Calculated properties

MnZn6Al in P4/mmm / DFT (r2SCAN) / electric field gradient V<sub>zz</sub> at Mn -0.66 ×10²¹ V/m² / (V<sub>xx</sub> − V<sub>yy</sub>)/V<sub>zz</sub> at the Mn site 0.16 / abs(C<sub>Q</sub>) for Mn 5.31 MHz / highest zero-field quadrupole resonance frequency of the Mn nuclei 1.58 MHz / electric field gradient V<sub>zz</sub> at Al 0.52 ×10²¹ V/m² / (V<sub>xx</sub> − V<sub>yy</sub>)/V<sub>zz</sub> at the Al site 0.63